Formula & Space group & Functional & Remark & Energy of mixing ΔE_mix (reference states: SrZn2GeSi and SrCd2GeSi, both in space group I4mm) [meV per atom] \\
\hline
monoclinic ordered SrZn1.5Cd0.5GeSi & C2, monoclinic & r²SCAN+SOC & doubtful: the cell and its end members may not have kept one structure & 13.23 \\